Calculated properties

crystal	space group	system	functional	remark	result
Ti3MoZn2	Cmmm, No. 65	-	PBEsol	-	enthalpy of formation -0.2 eV/atom
SrPd3P	Pm, No. 6	-	r2SCAN	-	lattice constant a 4.402 Å; unit cell dimension b 4.401 Å; lattice parameter c 4.878 Å
MoPAs(010)	Cmc2_1, No. 36	5.7 Å film	r2SCAN	-	surface energy per unit area 1.0 J/m²
La3Ni2N3P2	I4/mmm, No. 139	-	PBEsol	-	atomic volume 15 Å³/atom
NiHfAs2	-	film with its surfaces parallel to the (100) planes, about 10 Å thick (on the ordered crystal's own axes), with P for the outermost As	HSEsol	-	near-Fermi-level density of states (DOS, window half-width ≈ 0.2 eV) 0.426 states/eV per atom
Hf5Si4	P63/mcm	As substituting for Si (8-fold site), 6.25% As	PBEsol	-	near-Fermi-level density of states (DOS, window half-width ≈ 0.4 eV) 0.405 states/eV per atom
Sc2CoSi2	P4/mbm, No. 127	-	r2SCAN+rVV10	-	enthalpy of formation -0.7 eV/atom
ThNiAl(10-10)	P-62m, No. 189	12.0 Å film	HISS+SOC	doubtful: it includes the strain energy of another functional's geometry	surface energy per unit area 1.7 J/m²
chalcopyrite cadmium silicon diarsenide	-	Ge atom occupying an As lattice site, 1 in 16	PBEsol	-	total spin magnetic moment of the cell 0.921 μ_B; largest atomic spin magnetic moment 0.153 μ_B
KAgF3 (potassium silver trifluoride)	Pnma, No. 62	(001) surface, 12.0 Å film	PET-MAD-S 1.6 (machine-learned potential)	doubtful: the cells may differ in a second way, such as a distortion that only some of them made, so their differences needn't come from the stated change	surface energy per unit area 0.3 J/m²
Sr3CaGe2S8	C2	-	PET-OMat-S (machine-learned potential)	-	transverse wave speed c_T in a polycrystalline solid 2.540 km/s; θ_D from elastic constants 279.2 K
Ir4Pt4CuNi5	P-1, No. 2	-	HSE06	doubtful: it includes the strain energy of another functional's geometry	ΔE_mix vs. C2/m Ir2Pt2Cu3 and C2/m Ir2Pt2Ni3 19.15 meV/atom
Hg2Zn3CdS2Se4	P1, No. 1	-	HSE06	-	Voigt–Reuss–Hill shear modulus 22.78 GPa; Hill-averaged Young's modulus 60.52 GPa; ΔE_mix vs. Cm HgZn2SSe2 and Cm HgCd2SSe2 2.265 meV/atom; Poisson's ratio (Hill) 0.329; polycrystalline longitudinal sound velocity 3.835 km/s; transverse wave speed c_T in a polycrystalline solid 1.938 km/s
B4N3P	Amm2, No. 38	neutral P vacancy, 64-atom cell, from the pure elements	r2SCAN+rVV10	-	defect formation energy 1.1 eV
Co5Ni	Pm, No. 6	-	r2SCAN	-	atomic volume 11 Å³/atom
MoRuCoAl9	R3, No. 146	Au atom occupying a Co lattice site, 1 in 4	HSE06	doubtful: the cells may be in different spin or electronic states, so their differences needn't come from the stated change	near-Fermi-level density of states (DOS, window half-width ≈ 0.4 eV) 0.157 states/eV per atom; spin polarization near the Fermi level -3.70 %; total spin magnetic moment of the cell 4.727 μ_B; largest atomic spin magnetic moment 1.725 μ_B
Pt3Ni5	R3m, No. 160	-	MACE-MPA-0 (machine-learned potential)	without LO-TO splitting	highest Γ-point phonon frequency 266 cm⁻¹
MoNi3	P6_3/mmc, No. 194	Re atom occupying a Mo lattice site, 1 in 6	PBEsol	-	near-Fermi-level density of states (DOS, window half-width ≈ 0.4 eV) 1.111 states/eV per atom
Tl4ZrTe4	C2/m	(110) surface, 8.1 Å film	r2SCAN	-	ionization energy 4.7 eV
ScMnGe(100)	P4/nmm, No. 129	9.5 Å film	BEEF-vdW	-	near-Fermi-level density of states (DOS, window half-width ≈ 0.2 eV) 0.774 states/eV per atom; spin polarization near the Fermi level -18.63 %; largest atomic spin magnetic moment 2.806 μ_B
RaO	-	(11-20) film, about 12 Å thick	HSEsol+SOC	-	computed band-gap energy 1.9 eV
TbTaO4	C2/c	(010) surface, 10.9 Å film	PBEsol	-	work function Φ 5.2 eV
Sn5GeSe6	C2/m	(010) surface, 12.5 Å film	WC	doubtful: it includes the strain energy of another functional's geometry	surface energy per unit area 0.5 J/m²
Ti2Ni2Sn(100)	P4_2/mnm, No. 136	6.7 Å film	HISS	-	computed band-gap energy 0.0 eV
CuSeO4 (cupric selenate)	P-1, No. 2	H atom occupying an O lattice site (site 2 of 4), 1 in 24	r2SCAN+D4	-	total spin magnetic moment of the cell 5 μ_B; largest atomic spin magnetic moment 0.706 μ_B
Y3Sc2InN6	Pmm2	-	SCAN	doubtful	effective mass of electrons 0.28 m0
Mn2Ge(10-10)	P6_3/mmc, No. 194	10.7 Å film	r2SCAN	-	near-Fermi-level density of states (DOS, window half-width ≈ 0.2 eV) 0.572 states/eV per atom; spin polarization near the Fermi level -3.51 %; largest atomic spin magnetic moment 3.850 μ_B
Mg2Zn5O7	R-3m, No. 166	-	AM05	doubtful: it includes the strain energy of another functional's geometry	enthalpy of formation -1.7 eV/atom
RhCoNiAl3	P4mm	Pt substituting for Rh, 1 in 4	SevenNet-l3i5 (machine-learned potential)	-	substitution energy E_sub 0.1 eV
Mg7CuPb4	Imm2, No. 44	middle pair	PBEsol	-	near-Fermi-level density of states (DOS, window half-width ≈ 0.4 eV) 0.232 states/eV per atom; E(pair) − E(isolated defects) 0.069 eV
CrNi3	P63/mmc	neutral Ni-on-Cr antisite, 24-atom cell, Ni-rich	HSE06	doubtful: it includes the strain energy of another functional's geometry	defect formation energy -0.2 eV
Mg3Pt2PdGa3	P31m, No. 157	neutral Pt vacancy, 27-atom cell, from the pure elements	r2SCAN+D3(BJ)-ATM	-	defect formation energy 2.3 eV